* (CH₃)₂NNH₂(a) → N(CH₃)₂(a) + NH₂(a) on chlorine-precovered iridium (111) at 7.8 Cl nm⁻², slab area 1.03 × 10⁻¹⁴ cm² per cell: harmonic transition-state theory on RPBE//rev-vdW-DF2 (remark: the barrier may be too high, as the path starts above the reactants' lowest state; the saddle has no imaginary mode on a rigid slab; the layer rearranges into a higher form than its reference, and a lower one may exist; the search may have missed a lower arrangement of the layer; any barrier to entering the layer is left out; may be too fast, as any rise to the separated fragments isn't counted) log10 of the reactive uptake coefficient at 300 °C, excluding site blocking by the layer -25.6
* the second transition state in the aqueous cleavage of the Si-Si bond of SiHF-Si on an edge of a ten-atom cage cut from silicon and capped with H, as on a (100) face (a cluster model of silicon) by NH2O⁻, 3 further explicit waters, etchant at 1 mol/L, associative path; at this point: Si-O forms and H transfer: ωB97M-V/SMD//B3LYP-D4 bond order (Wiberg) of the Si–Si linkage to the departing fragment 0.80, partial charge on the central Si from IAO population analysis 0.98 e, IAO charge on the leaving Si -0.06 e, Wiberg bond order (WBO) of the forming silicon–oxygen bond 0.31
* TiN(100) surface without adsorbates, one impact of a neutral 5 eV O atom, incident along the normal, aimed at a point 0.1 Å from the highest Ti atom, on a line that passes 0.10 Å from Ti 0.2 Å below the top and 0.10 Å from N 2.2 Å below the top, slab at 0 K: r2SCAN molecular dynamics (remark: the total energy wasn't well conserved; one trajectory, not a mean) kinetic energy of the atoms remaining in or on the target in the last MD frame (104 fs) 0.82 eV, potential energy change at the end of the simulation (104 fs) 1.55 eV, dissipated energy E_diss from damping that mimics the surrounding solid (end of run, 104 fs) 0.10 eV
* Al diffusion along the coincidence interface of Cu(111) with two sheets of graphene, graphene strained by -1.5% and -1.5% to fit a 12:13 surface-cell match at 16.1° rotation: r2SCAN+rVV10 (remark: the same calculation in r2SCAN missed its lab check; an idealized interface) Q along [-101] (formation + migration) 1.70 eV, Q along [1-21] (formation + migration) 1.70 eV, minimum activation energy over directions, referenced to bulk diffusion -0.30 eV, minimum Q_gb plus segregation energy, relative to lattice diffusion -0.39 eV